Computed values

crystal; space group; functional; maximum clamped Pockels coefficient r^S [pm/V]; maximum n³r (clamped) [pm/V]; maximum clamped n³r/ε (ε along the applied field) [pm/V]
FO2V; Cc; at 0 K, LDA; 151.05; 3331.7; 52.85